Computed values

r2SCAN meta-GGA gives the (110) surface of ordered ZnSe0.0625S0.9375 [I-43m, #217] (alternate slab termination) a γ_surf of 0.55 J m-2.

r2SCAN+rVV10 predicts that the (331) surface of Li2RhIn [F-43m, #216] has a γ_surf of 1.20 J m-2.